First-principles data

compound & symmetry & system & functional & remark & result \\
\hline
Mo8Cr & I4/mmm & +2% biaxial strain in the (001) plane, other dimensions held & r²SCAN+rVV10 & - & density of states within about 0.2 eV of the Fermi level 0.590 states/eV per atom; energy relative to the unstrained cell 23.99 meV/atom; mean in-plane stress, positive in tension 12.07 GPa \\
KNi2Sb2P2 & Immm & - & r²SCAN & - & density of states within about 0.2 eV of the Fermi level 0.409 states/eV per atom \\
monoclinic Mn$_3$FePt$_4$ & P2/m, #10 & - & GAM & - & density of states within about 0.2 eV of the Fermi level 0.602 states/eV per atom; spin polarisation near the Fermi level -49.13 %; largest spin moment on one atom 3.921 μB \\
rhombohedral Sn$_5$OTe$_4$ & R-3m, #166 & - & r²SCAN & - & density of states within about 0.2 eV of the Fermi level 0.174 states/eV per atom \\
Hf5TaVC3 & P3m1 & - & vdW-DF2 & - & density of states within about 0.2 eV of the Fermi level 0.643 states/eV per atom; spin polarisation near the Fermi level -6.45 %; largest spin moment on one atom 0.943 μB \\
orthorhombic Y$_4$Sb$_3$Se & Pmm2, #25 & - & r²SCAN & - & density of states within about 0.2 eV of the Fermi level 0.337 states/eV per atom \\
orthorhombic Hf$_2$Ga$_3$ & Cmcm, #63 & - & r²SCAN & - & density of states within about 0.2 eV of the Fermi level 0.329 states/eV per atom \\
orthorhombic Mg$_3$GaSn$_4$ & Pmmm, #47 & ε$_{biax}$ = -0.5% in the (001) plane & r²SCAN & - & density of states within about 0.2 eV of the Fermi level 0.401 states/eV per atom \\
hexagonal Pd$_2$BiTe & P-6m2, #187 & -2.4% strain applied along the [1-100] axis & r²SCAN & - & density of states within about 0.2 eV of the Fermi level 0.473 states/eV per atom; mean Fermi velocity 6.207 10⁵ m/s; energy relative to the unstrained cell 2.436 meV/atom; uniaxial stress, positive in tension -1.439 GPa \\
MgCu4Sn-type MgYNi$_4$ & - & +2% strain applied along the [110] axis & HSE06 & - & density of states within about 0.2 eV of the Fermi level 0.354 states/eV per atom \\
tetragonal NbAu & P4/mmm, #123 & +2% (001) biaxial strain, out-of-plane dimension fixed & v2-sregTM & - & density of states within about 0.2 eV of the Fermi level 0.841 states/eV per atom; mean Fermi velocity 5.150 10⁵ m/s \\
trigonal Cs$_2$NaVI$_6$ & P-3m1, #164 & - & MS2 & doubtful: the run may have ended in a false, metastable or unconverged electronic or spin state & density of states within about 0.2 eV of the Fermi level 0.526 states/eV per atom; spin polarisation near the Fermi level 99.99 % \\
tetragonal Ir$_3$Al & I4/mcm, #140 & ε$_{biax}$ = +2% in the (001) plane & LDA & - & density of states within about 0.2 eV of the Fermi level 0.859 states/eV per atom \\
tetragonal U$_2$CoC$_2$ & I4/mmm, #139 & - & HSE06 & - & density of states within about 0.2 eV of the Fermi level 0.700 states/eV per atom; shear modulus (Hill average) 35.39 GPa; Young's modulus (Hill average) 100.4 GPa; elastic constant C11 286.7 GPa; elastic constant C12 228.8 GPa; elastic constant C13 124.3 GPa \\
Tl2RuCl2Br4 & C2/m & -2.25% biaxial strain in the (010) plane, other dimensions held & GGA-PBEsol & - & density of states within about 0.2 eV of the Fermi level 0.533 states/eV per atom; spin polarisation near the Fermi level -79.74 %; largest spin moment on one atom 1.249 μB; energy relative to the unstrained cell 4.673 meV/atom; mean in-plane stress, positive in tension -1.220 GPa \\
orthorhombic Ta$_2$Zn & Fmmm, #69 & - & SG4 & - & density of states within about 0.2 eV of the Fermi level 0.782 states/eV per atom; mean Fermi velocity 4.477 10⁵ m/s \\